Calculated properties

Ge8Se7S (P-1), interstitial Mn by the study of a defect in DD-RSH-CAM (with r2SCAN+rVV10's lattice and size correction) → DD-RSH-CAM energy separation between the deepest defect level and the nearer of the VBM and CBM 0.20 eV
Sr2Bi2Se5 (P-3m1) by r2SCAN+rVV10 → density ρ 6.15 g/cc, energy relative to competing phases 36 meV per atom, cohesive energy 3.77 eV/atom
MnAsSe$_3$ (C2/m, monoclinic) by r2SCAN+rVV10 → net magnetic moment μ 0.00 μ_B/atom
CaNiTeO$_6$ (P312, trigonal), (0001) facet, against: GaAs by r2SCAN+U → semi-local DFT ionization potential (IP) 5.05 eV, electron affinity E$_{ea}$ calculated with a semilocal XC functional 3.13 eV
β-NaFeO2-type zinc germanium dinitride, spin-unpolarized by r2SCANh → ΔH$_f$ -0.35 eV/atom
HoRhO$_3$ perovskite, (001) facet by r2SCAN → surface energy 1.93 J m-2
ZrOTe (P4/nmm) by r2SCAN+D4 → average volume per atom 20.2 A^3/atom
CdCN2 (R-3m) by r2SCAN → density ρ 4.80 g/cc, energy relative to competing phases -12 meV per atom, cohesive energy 4.58 eV/atom
rock-salt CaO (Fm-3m) by HISS → theoretical bandgap energy E$_g$ from HISS 6.19 eV, theoretical HISS minimum direct gap minus fundamental gap 0.44 eV [expt.: band gap 7.0 eV (NaCl type, approximate value)]
CoRh4 (R-3m) by r2SCAN → ΔH$_f$ 0.03 eV/atom
scandium carbodiimide (R$\bar{3}$c, rhombohedral) by r2SCANh → average volume per atom 13.5 A^3/atom
Nb$_4$Fe$_4$Si$_7$ (I4/mmm, tetragonal), (301) facet by r2SCAN → work function φ 4.55 eV